Crystal & System & Method & Remark & Result \\
\hline
O on As's site in free-standing monolayer arsenene (buckled honeycomb) & - & HSE & such sites, shapes and spins missed their lab check & total magnetic moment (spin only) in charge state +1 0.0 μB; nearest-neighbor O–As distance in charge state +1 2.02 angstrom; Bader partial charge on the O atom, cell charge +1 -1.14 e; total magnetic moment (spin only) in charge state 0 1 μB; nearest-neighbor O–As distance in charge state 0 1.84 angstrom; Bader partial charge on the O atom, cell charge 0 -1.19 e \\
H_i close to the Si(001)–Si₃N₄ boundary & bonded to 1 N (charge +1) or 1 Si (charge -1), 0.5 Å into Si from interface 1 & HSE & one site in one model; its depth differs with its charge & total spin moment in charge state -1 0.00 μB; shortest interatomic distance from the H atom to a bonded neighbour, Si, charge state -1 1.5 angstrom; IAO charge of the H atom, charge state -1 -0.24 e \\
indium-vacancy–hydrogen complex near the interface of an amorphous Al₂O₃ film on amorphous In₃GaZn₂O₈ & 2.3 angstroms inside the In₃GaZn₂O₈ (amorphous) from interface 1 & HSE & one site in one model; the passivant doesn't stay bonded at the defect; its depth differs with its charge & total spin moment in charge state +3 1 μB; shortest interatomic distance from the H atom to a bonded neighbour, O, charge state +3 0.964 angstrom; IAO charge of the H atom, charge state +3 0.36 e; largest local magnetic moment by Hirshfeld analysis, on O, charge state +3 0.41 μB \\
an O vacancy near the interface of amorphous HfO2 on amorphous InGaZn4O7 & 2.7 Å into the amorphous InGaZn4O7 from interface 1, at a site bonded to 1 Ga + 3 Zn & HSE & one site in one model & total spin moment in charge state 0 0.00 μB; d_min(Ga-Zn) across the vacancy, q = 0 2.53 angstrom \\
Al_W point defect in suspended monolayer 2H-WSe₂ & - & HSE & the spin is unsure; such sites, shapes and spins missed their lab check & total magnetic moment (spin only) in charge state +1 2 μB; total magnetic moment (spin only) in charge state 0 3 μB; total magnetic moment (spin only) in charge state -1 2 μB \\
Si vacancy near the interface of SiO2 on 4H-SiC(11-20) & 5.3 Å inside the 4H-SiC as measured from interface 2, site with 4 bonds to C & HSE & one site in one model; the defect moves or rebonds away from this site & total spin moment in charge state +2 0.00 μB; shortest C-C distance across the vacancy in charge state +2 1.51 angstrom \\
O vacancy near the amorphous ZrO₂/amorphous Al₂O₃ interface & interface 2, depth 0.6 Å into a-ZrO₂, CN(Al) = 1, CN(Zr) = 3 & HSE & one site in one model & total spin moment in charge state 0 0.00 μB; d_min(Al-Zr) across the vacancy, q = 0 3.06 angstrom \\
oxygen-vacancy–nitrogen complex near the interface of an amorphous Al₂O₃ film on amorphous InGaZn₄O₇ & 1.9 angstroms inside the Al₂O₃ (amorphous) from interface 1 & HSE & one site in one model & total spin moment in charge state +3 0.00 μB; shortest interatomic distance from the N atom to a bonded neighbour, O, charge state +3 1.416 angstrom; IAO charge of the N atom, charge state +3 -0.20 e \\
free-standing MoSi₂N₄ monolayer with N at the Mo site & - & HSE & such sites, shapes and spins missed their lab check & total magnetic moment (spin only) in charge state +1 0.0 μB; total magnetic moment (spin only) in charge state 0 1 μB; total magnetic moment (spin only) in charge state -1 0.0 μB; total magnetic moment (spin only) in charge state -2 1 μB \\
Co on W's site in free-standing monolayer 2H-WS2 & - & HSE & such sites, shapes and spins missed their lab check & total magnetic moment (spin only) in charge state +1 2 μB; nearest-neighbor Co–S distance in charge state +1 2.42 angstrom; Bader partial charge on the Co atom, cell charge +1 0.85 e; total magnetic moment (spin only) in charge state 0 3 μB; nearest-neighbor Co–S distance in charge state 0 2.39 angstrom; Bader partial charge on the Co atom, cell charge 0 0.88 e \\
a Ge dangling bond (backed by two Si and one Ge) near the interface of SiO2 on relaxed Si0.5Ge0.5(001) & 0.5 Å into the Si0.5Ge0.5 from interface 2 & HSE & one site in one model & total spin moment in charge state +1 0.00 μB; shortest interatomic distance from the Ge atom to a bonded neighbour, Si, charge state +1 2.334 angstrom; IAO charge of the Ge atom, charge state +1 0.23 e \\
Si dangling bond (backed by two N and one O) near the interface of SiO2 on Si3N4 & 0.7 angstroms inside the Si₃N₄ (amorphous) from interface 2 & HSE & one site in one model & total spin moment in charge state 0 1 μB; shortest interatomic distance from the Si atom to a bonded neighbour, O, charge state 0 1.639 angstrom; IAO charge of the Si atom, charge state 0 1.20 e; largest local magnetic moment by Hirshfeld analysis, on Si, charge state 0 0.62 μB \\
O dangling bond (backed by two Hf) with Cl in place of the O near the interface of amorphous HfO2 on monolayer WS2 & 1.4 angstroms inside the HfO₂ (amorphous) from interface 2 & HSE06+D3(BJ) & one site in one model & total spin moment in charge state 0 0.00 μB; shortest interatomic distance from the Cl atom to a bonded neighbour, Hf, charge state 0 2.445 angstrom; IAO charge of the Cl atom, charge state 0 -0.35 e \\
interstitial Si inside the layer in free-standing monolayer 2H-MoTe2 & - & HSE & such sites, shapes and spins missed their lab check & total magnetic moment (spin only) in charge state -1 1 μB; nearest-neighbor Si–Mo distance in charge state -1 2.36 angstrom; Bader partial charge on the Si atom, cell charge -1 0.82 e \\
O vacancy plus added NH near the interface between amorphous HfO₂ and the amorphous In₂O₃ beneath it & 2.4 angstroms inside the In₂O₃ (amorphous) from interface 1 & HSE & one site in one model; the passivant doesn't stay bonded at the defect; its depth differs with its charge & total spin moment in charge state +2 0.00 μB \\
(001) silicon with a Si₄O₅N₂ overlayer & Si dangling bond (backed by three Si, a centre of the Pb family) with added OH near the interface, depth in Si = 0.9 Å, relative to interface 1 & HSE & one site in one model & total spin moment in charge state 0 0.00 μB \\
Ga3≡N• dangling bond near the Al₂SiO₅/GaN(0001) interface & distance from interface 2 1.2 Å, within GaN, (0001̄) N-face in contact with Al₂SiO₅ & HSE & one site in one model & total spin moment in charge state -1 0.00 μB; shortest interatomic distance from the N atom to a bonded neighbour, Ga, charge state -1 1.84 angstrom; IAO charge of the N atom, charge state -1 -0.91 e \\
In on N's site in free-standing monolayer h-BN & - & HSE & such sites, shapes and spins missed their lab check & total magnetic moment (spin only) in charge state -1 1 μB; nearest-neighbor In–B distance in charge state -1 2.40 angstrom; Bader partial charge on the In atom, cell charge -1 0.09 e \\
oxygen-vacancy–fluorine complex near the interface of an amorphous Al₂O₃ film on amorphous InGaZnO₄ & 5.1 angstroms inside the Al₂O₃ (amorphous) from interface 2 & HSE & one site in one model & total spin moment in charge state +1 0.00 μB; shortest interatomic distance from the F atom to a bonded neighbour, Al, charge state +1 1.747 angstrom; IAO charge of the F atom, charge state +1 -0.48 e \\
an O vacancy near the interface of Hf0.5Zr0.5O2/SiO2 on Si(001) & 1.8 Å into the amorphous Hf0.5Zr0.5O2 from interface 3, the second interface of SiO2 with Hf0.5Zr0.5O2, at a site bonded to 1 Hf + 1 Si & HSE & one site in one model & total spin moment in charge state 0 0.00 μB; d_min(Si-Hf) across the vacancy, q = 0 2.73 angstrom \\
a-SiOₓ, x = 1.5, with a single Al interstitial & total charge +1, sample mean over the set of cells & r²SCAN & the glass is a bond-switching model & net spin moment at the initial site of the migration path 0 μB; nearest-neighbour distance of Al in the initial state of migration 1.69 angstrom; elastic strain energy of the glass network at the start of migration 8.62 eV \\
C on Si's site with added H near the interface of HfO2/SiO2 on Si0.75Ge0.25(001) strained to Si & 3.1 Å from interface 1 into the Si₀.₇₅Ge₀.₂₅, whose upper (001) face abuts SiO₂ & HSE & one site in one model & total spin moment in charge state 0 1 μB; largest local magnetic moment by Hirshfeld analysis, on Si, charge state 0 0.46 μB \\
a Ge vacancy near the interface of pseudomorphic Si0.5Ge0.5 on Si(001) & 0.7 Å into the Si0.5Ge0.5 from interface 1, at a site bonded to 1 Ge + 3 Si & HSE & one site in one model & total spin moment in charge state -1 1 μB; shortest Si-Si distance across the vacancy in charge state -1 3.25 angstrom; largest local magnetic moment by Hirshfeld analysis, on Si, charge state -1 0.23 μB \\
interstitial H near the interface of amorphous Al2O3 on amorphous InGa3Zn2O8 & 5.5 Å into the amorphous InGa3Zn2O8 from interface 2, bonded to 1 O at charge +1, bonded to 2 Ga at charge -1 & HSE & one site in one model & total spin moment in charge state +1 0.00 μB; shortest interatomic distance from the H atom to a bonded neighbour, O, charge state +1 0.986 angstrom; IAO charge of the H atom, charge state +1 0.36 e \\
extra Ti atom on the S side of free-standing Janus monolayer MoSSe in the 2H phase & - & HSE & such sites, shapes and spins missed their lab check & total magnetic moment (spin only) in charge state +2 2 μB; nearest-neighbor Ti–S distance in charge state +2 2.44 angstrom; vertical distance of Ti above the outermost atomic plane, charge +2 1.54 angstrom; Bader partial charge on the Ti atom, cell charge +2 1.43 e; total magnetic moment (spin only) in charge state +1 3 μB; nearest-neighbor Ti–S distance in charge state +1 2.44 angstrom \\
one Co atom on defect-free freestanding single-layer 1T-PtS₂ & at the preferred binding site & r2SCAN+rVV10 & - & total magnetisation 3 μB \\
ordinary Si–Si bond with additional F in the vicinity of the interface of SiO₂ with (001) silicon (model 3) & depth in Si = 1.6 Å, relative to interface 1 & HSE & one site in one model; the passivant doesn't stay bonded at the defect; the defect moves or rebonds away from this site & total spin moment in charge state 0 1 μB; shortest interatomic distance from the F atom to a bonded neighbour, Si, charge state 0 1.592 angstrom; IAO charge of the F atom, charge state 0 -0.54 e; largest local magnetic moment by Hirshfeld analysis, on Si, charge state 0 0.54 μB \\
one bromine atom on suspended monolayer 1H-WS₂ with a single top-side sulfur vacancy & where it lands from above & HSE06-D3(BJ) on r2SCAN+rVV10 geometries & - & total magnetization 1 μB; calculated E_g at Γ (80-atom periodic sheet) 1.06 eV \\
missing O atom near the interface of an Al₂O₃ film on Si(001) & interface 2 (bottom Si(001) face against a-Al₂O₃), d = 3.8 Å into the Al₂O₃, site bonded to 3 Al atoms & HSE & one site in one model & total spin moment in charge state +2 0.00 μB; shortest Al-Al distance across the vacancy in charge state +2 3.45 angstrom \\
Ne/h-BN (one atom on a free-standing monolayer with a single B vacancy) & at its physisorption site & HSE06-D3(BJ) on r2SCAN+rVV10 geometries & - & total magnetization 1 μB; size of the largest atomic moment that opposes the main one (in its PAW sphere) 0.58 μB; size of the largest atomic moment (in its PAW sphere) 0.62 μB; calculated E_g at Γ (71-atom periodic sheet) 2.19 eV \\
Si dangling bond (backed by three O) with P in place of the Si near the interface of SiO2 on Si0.75Ge0.25(110) strained to Si & 4.3 angstroms inside the SiO₂ (amorphous) from interface 2 & HSE & one site in one model & total spin moment in charge state 0 0.00 μB; shortest interatomic distance from the P atom to a bonded neighbour, O, charge state 0 1.594 angstrom; IAO charge of the P atom, charge state 0 1.32 e \\
H_i close to the Ge(001)–GeO₂ boundary & site in a-GeO₂ at 2.4 Å from interface no. 1, coordinated by 1 O in the +1 state and by 1 O in the -1 state & HSE & one site in one model; the H stays a proton, with its electrons on the stack's own atoms & total spin moment in charge state 0 1 μB; shortest interatomic distance from the H atom to a bonded neighbour, O, charge state 0 0.965 angstrom; IAO charge of the H atom, charge state 0 0.41 e; largest local magnetic moment by Hirshfeld analysis, on Ge, charge state 0 0.50 μB \\